Simulation summary

## rubidium trichlorostannate(100) [P2₁/m], 16.5 Å slab
HSEsol results
CBM depth below vacuum: 2.38 eV

## tin niobate(001) [C2/c], 8.3 Å slab
r2SCAN+D3(BJ) results
CBM depth below vacuum: 4.24 eV

## strontium tin sulfide SrSnS₂ [P2₁/m], (110) facet, 8.8 Å slab
vdW-DF2 results
CBM depth below vacuum: 3.12 eV

## antifluorite dilithium oxide(311), 9.7 Å slab
r2SCAN+D3(BJ)-ATM results
CBM depth below vacuum: 1.25 eV